Simulation summary

With MACE-MPA-0 (machine-learned potential), we obtain for anti-CdI2-type Ti2O (space group P-3m1) a formation enthalpy of -1.89 eV per atom.